Calculated properties

crystal  system  theory  remark  result
F_O in low-density a-InGaZnO4 (5.53 g/cm³)  at an O site originally bonded to Zn at 1.96 Å, In at 2.05 Å, In at 2.07 Å  DFT-HSE06  a learned potential made the glass; not checked against measurements; one site in one model  reaction energy for filling the oxygen vacancy with ½F2 (charge state 0 → +1, Fermi level at the CBM, negative if favorable) -4.21 eV; reaction energy for filling the oxygen vacancy with ½F2 (charge state +2 → +1, Fermi level at the CBM, negative if favorable) -5.17 eV
N on O's site in amorphous In-Ga-Zn oxide (In:Ga:Zn = 4:1:1)  mean over sites  HSE06 (relaxed in HSE06)  a learned potential made the glass; not checked against measurements, and a related check on crystals missed; the sites that gave a value needn't be typical  reaction energy for filling the oxygen vacancy with ½N2 (charge state +2 → -1, Fermi level at the CBM, negative if favorable) 1.61 eV
a-InGaZnO (In:Ga:Zn = 1:3:2) with one O atom replaced by F  at an O site originally bonded to Ga at 1.82 Å, Ga at 1.83 Å, Zn at 1.99 Å  DFT-HSE06  a learned potential made the glass; not checked against measurements; one site in one model  reaction energy for filling the oxygen vacancy with ½F2 (charge state 0 → +1, Fermi level at the CBM, negative if favorable) -3.56 eV; reaction energy for filling the oxygen vacancy with ½F2 (charge state +2 → +1, Fermi level at the CBM, negative if favorable) -5.42 eV
a-InGaZnO (In:Ga:Zn = 5:1:3) with one O atom replaced by F  at an O site originally bonded to Ga at 1.85 Å, Zn at 1.94 Å, Zn at 1.95 Å  DD-PBE0  a learned potential made the glass; not checked against measurements; one site in one model  reaction energy for filling the oxygen vacancy with ½F2 (charge state 0 → +1, Fermi level at the CBM, negative if favorable) -4.22 eV; reaction energy for filling the oxygen vacancy with ½F2 (charge state +2 → +1, Fermi level at the CBM, negative if favorable) -4.61 eV
chlorine substituting for oxygen in amorphous gallium zinc oxide with Ga:Zn = 1:1  at an O site originally bonded to Ga at 1.92 Å, Ga at 1.96 Å, Zn at 2.00 Å, Zn at 2.21 Å  DD-PBE0  a learned potential made the glass; not checked against measurements; one site in one model  reaction energy for filling the oxygen vacancy with ½Cl2 (charge state 0 → +1, Fermi level at the CBM, negative if favorable) -2.02 eV; reaction energy for filling the oxygen vacancy with ½Cl2 (charge state +2 → +1, Fermi level at the CBM, negative if favorable) -3.90 eV
chlorine substituting for oxygen in amorphous indium zinc oxide with In:Zn = 1:1  at an O site originally bonded to Zn at 1.97 Å, In at 2.17 Å, In at 2.17 Å, In at 2.22 Å  DFT-r2SCAN  a learned potential made the glass; not checked against measurements; one site in one model  reaction energy for filling the oxygen vacancy with ½Cl2 (charge state 0 → +1, Fermi level at the CBM, negative if favorable) -2.56 eV; reaction energy for filling the oxygen vacancy with ½Cl2 (charge state +2 → +1, Fermi level at the CBM, negative if favorable) -1.73 eV
a-InGaZnO (In:Ga:Zn = 2:1:1) with one O atom replaced by Cl  at an O site originally bonded to Ga at 1.83 Å, Ga at 1.84 Å, Zn at 2.03 Å  DFT-HSE06  a learned potential made the glass; not checked against measurements; one site in one model  reaction energy for filling the oxygen vacancy with ½Cl2 (charge state 0 → +1, Fermi level at the CBM, negative if favorable) -1.47 eV; reaction energy for filling the oxygen vacancy with ½Cl2 (charge state +2 → +1, Fermi level at the CBM, negative if favorable) -0.69 eV
nitrogen substituting for oxygen in amorphous indium gallium oxide with In:Ga = 1:5  at an O site originally bonded to Ga at 1.83 Å, Ga at 1.85 Å, In at 2.13 Å  HSE06 (relaxed in HSE06)  a learned potential made the glass; not checked against measurements, and a related check on crystals missed; one site in one model  reaction energy for filling the oxygen vacancy with ½N2 (charge state 0 → -1, Fermi level at the CBM, negative if favorable) -0.60 eV; reaction energy for filling the oxygen vacancy with ½N2 (charge state +2 → -1, Fermi level at the CBM, negative if favorable) -2.86 eV
a-InGaZnO (In:Ga:Zn = 3:1:1) with one O atom replaced by F  at an O site originally bonded to Zn at 2.00 Å, Zn at 2.06 Å, In at 2.12 Å, In at 2.21 Å  DD-PBE0  a learned potential made the glass; not checked against measurements; one site in one model  reaction energy for filling the oxygen vacancy with ½F2 (charge state 0 → +1, Fermi level at the CBM, negative if favorable) -4.64 eV; reaction energy for filling the oxygen vacancy with ½F2 (charge state +2 → +1, Fermi level at the CBM, negative if favorable) -4.88 eV
N on O's site in amorphous In-Ga-Zn oxide (In:Ga:Zn = 1:1:2)  at an O site originally bonded to Ga at 1.79 Å, Ga at 1.85 Å, Zn at 1.94 Å  DD-PBE0  a learned potential made the glass; not checked against measurements, and a related check on crystals missed; one site in one model  reaction energy for filling the oxygen vacancy with ½N2 (charge state 0 → -1, Fermi level at the CBM, negative if favorable) -0.20 eV; reaction energy for filling the oxygen vacancy with ½N2 (charge state +2 → -1, Fermi level at the CBM, negative if favorable) -1.15 eV
a-InGaZnO (In:Ga:Zn = 1:4:1) with one O atom replaced by N  at an O site originally bonded to Ga at 1.82 Å, Zn at 1.96 Å, In at 2.08 Å  HISS  a learned potential made the glass; not checked against measurements, and a related check on crystals missed; one site in one model  reaction energy for filling the oxygen vacancy with ½N2 (charge state 0 → -1, Fermi level at the CBM, negative if favorable) 0.05 eV; reaction energy for filling the oxygen vacancy with ½N2 (charge state +2 → -1, Fermi level at the CBM, negative if favorable) -2.39 eV
fluorine substituting for oxygen in amorphous gallium zinc oxide with Ga:Zn = 2:1  at an O site originally bonded to Ga at 1.82 Å, Ga at 1.84 Å, Zn at 1.95 Å  DD-PBE0  a learned potential made the glass; not checked against measurements; one site in one model; includes a lasting rearrangement of the glass  reaction energy for filling the oxygen vacancy with ½F2 (charge state 0 → +1, Fermi level at the CBM, negative if favorable) -3.62 eV; reaction energy for filling the oxygen vacancy with ½F2 (charge state +2 → +1, Fermi level at the CBM, negative if favorable) -5.80 eV